With PBE0-D3(BJ)//ωB97X-D3(BJ), we obtain for the gas-phase dissociative ionization e⁻ + GeMeF → GeF + CH3⁺ + 2 e⁻ (remark: not checked against measurements) a 0 K thermochemical threshold energy of 12.72 eV.

With harmonic transition-state theory on r2SCAN+rVV10//rev-vdW-DF2, we obtain for the reaction IrH(PF3)4* → Ir(PF3)4* + H* on Al/Ir-terminated IrAl(110) (remark: the same calculation in rev-vdW-DF2 missed its lab check on barriers; no saddle, as the path falls straight to the products; further bonds break past the saddle) a decadic logarithm of the forward rate coefficient in s⁻¹ at 200 °C of 9.3, a decadic logarithm of the forward rate coefficient in s⁻¹ at 300 °C of 9.8, a decadic logarithm of the forward rate coefficient in s⁻¹ at 400 °C of 10.2, a common logarithm of the rate constant of the back reaction in s⁻¹ per site, at 300 °C and unit coverages of -3.4 and a log10 of the reactive sticking probability at 300 °C of -2.1.

With transition-state theory with Eckart tunneling on r2SCAN-D4//ωB97X-D3(BJ) (ωB97X-V for some structures), we obtain for the vapor-phase ligand metathesis of Co(CH₂CHCH₂)(CO)₃ with AlCl₃ giving CoCl(CO)₃ and Al(CH₂CHCH₂)Cl₂ (remark: not checked against measurements; needs a change of spin, so may be far slower; overstated, as the saddle lies below the reactants) a log10 of the high-pressure-limit rate constant (cm³ molecule⁻¹ s⁻¹) for the singlet pathway at 100 °C of -24.4, a log10 of the high-pressure-limit rate constant (cm³ molecule⁻¹ s⁻¹) for the singlet pathway at 200 °C of -20.6, a log10 of the high-pressure-limit rate constant (cm³ molecule⁻¹ s⁻¹) for the singlet pathway at 300 °C of -18.2 and a log10 of the high-pressure-limit rate constant (cm³ molecule⁻¹ s⁻¹) for the singlet pathway at 400 °C of -17.1.

With ωB97M-V//ωB97X-D3(BJ), we obtain for the unimolecular dissociation pathway GeH(OH)⁻ → OH⁻ + GeH in vacuum (remark: not checked against measurements) a ΔE_diss(0 K) of 3.06 eV.